DFT results

With r2SCAN+rVV10, we obtain for Mg3TeSe2 (Cc) a square root of the a-axis mean-square displacement of Mg at 298 K of 0.129 Å, an rms vibrational amplitude of Mg in the b direction at 298 K of 0.129 Å, an rms displacement of Mg along c at 298 K of 0.132 Å, a square root of the a-axis mean-square displacement of Te at 298 K of 0.122 Å, an rms vibrational amplitude of Te in the b direction at 298 K of 0.122 Å and an rms displacement of Te along c at 298 K of 0.127 Å. With r2SCAN with spin–orbit coupling, we obtain for CB electrons in K2PtTe2 (Immm) (remark: The undoped crystal's own electrons and holes change the coefficient by 10 μV/K or more up to 10¹⁸ per cm³ at 900 K, and the second set's often at heavier doping and lower temperature too. Those values hang on the gap, and on giving electrons and holes the same relaxation time. r2SCAN usually makes a gap too narrow. HSE06 gives these bands a gap of 1.39 eV) a Seebeck coefficient α for a doping density of 1e+18/cm³ at 600 K of -646 uV/K, a Seebeck coefficient α for a doping density of 1e+19/cm³ at 600 K of -448 uV/K, a Seebeck coefficient α for a doping density of 1e+20/cm³ at 600 K of -250 uV/K and a Seebeck coefficient α for a doping density of 1e+21/cm³ at 600 K of -70 uV/K. Calculations on CsCa(N3)3·H2O (P-1) with DFT-r2SCAN yield a phonon free energy at 50 K of 127 meV per atom, a phonon free energy at 100 K of 124 meV per atom, a phonon free energy at 200 K of 111 meV per atom, a phonon free energy at 298 K of 91 meV per atom, a phonon free energy at 600 K of -1 meV per atom and a phonon free energy at 1000 K of -171 meV per atom. Calculations on CdSnSbAs (I212121) (600 K) with r2SCAN+rVV10 yield a frequency at which the normalised accumulated lattice thermal conductivity reaches 50% of 25 1/cm and a frequency at which the normalised accumulated lattice thermal conductivity reaches 90% of 83 1/cm. With DFT-r2SCAN, we obtain for Bi2MgHfO6 (P21/c) (300 K) a lattice thermal conductivity of 1.9 W m⁻¹ K⁻¹, a kL (no isotope scattering) of 1.9 W m⁻¹ K⁻¹, a κ_lat (grain size 100 nm) of 1.5 W m⁻¹ K⁻¹, a lattice thermal diffusivity αL of 0.71 mm²/s, a constant-volume heat capacity of 2.66 MJ/(m³ K) and a specific-heat-weighted anharmonic phonon linewidth in percent of frequency of 5.0. With r2SCAN+rVV10, we obtain for BiSiTe3 (R-3) (at 300 K) a lattice thermal conductivity along the a axis within a single 100 nm grain of 1.8 W m⁻¹ K⁻¹, an intragranular κ_lat along the b axis (grain size 100 nm) of 1.8 W m⁻¹ K⁻¹ and a lattice thermal conductivity along the c axis within a single 100 nm grain of 0.42 W m⁻¹ K⁻¹. With r2SCAN and HSE06, we obtain for SrCuF6 (P-1) a low-frequency dielectric constant of 9.9. Calculations on BaSnV2O8 (P-3) (at 300 K) with DFT-r2SCAN yield a phonon thermal conductivity along the a axis of 1.4 W m⁻¹ K⁻¹, a κ_lat (b axis) of 1.4 W m⁻¹ K⁻¹ and a κL,c of 0.95 W m⁻¹ K⁻¹. With r2SCAN+rVV10, we obtain for CdCN3H6Br3 (C2/c) a cell volume per atom of 14.9 Å^3/atom. With DFT-r2SCAN, we obtain for B19 MoIr (300 K) (remark: metallic, and in good metals electrons carry most of the heat; the lattice part leaves out scattering by electrons, so may be too high) an electronic thermal conductivity κe at room temperature estimated using the Wiedemann-Franz law of 64 W m⁻¹ K⁻¹, a lattice thermal conductivity of 21 W m⁻¹ K⁻¹, a kL (no isotope scattering) of 25 W m⁻¹ K⁻¹, a κ_lat (grain size 100 nm) of 14 W m⁻¹ K⁻¹, a lattice thermal diffusivity αL of 7.8 mm²/s, a constant-volume heat capacity of 2.66 MJ/(m³ K) and a specific-heat-weighted anharmonic phonon linewidth in percent of frequency of 0.35. Calculations on hole carriers in C8H16Au2N8Zn (C2/m) with HSE06 with spin–orbit coupling yield a Seebeck coefficient α for a doping density of 1e+18/cm³ at room temperature of 607 uV/K, a Seebeck coefficient α for a doping density of 1e+19/cm³ at room temperature of 409 uV/K, a Seebeck coefficient α for a doping density of 1e+20/cm³ at room temperature of 210 uV/K and a Seebeck coefficient α for a doping density of 1e+21/cm³ at room temperature of 19 uV/K. Calculations on hole carriers in Ag3(NO3)2(N3) (Cmc21) with r2SCAN with spin–orbit coupling yield a Seebeck coefficient α for a doping density of 1e+18/cm³ at 600 K of 763 uV/K, a Seebeck coefficient α for a doping density of 1e+19/cm³ at 600 K of 564 uV/K, a Seebeck coefficient α for a doping density of 1e+20/cm³ at 600 K of 366 uV/K and a Seebeck coefficient α for a doping density of 1e+21/cm³ at 600 K of 169 uV/K.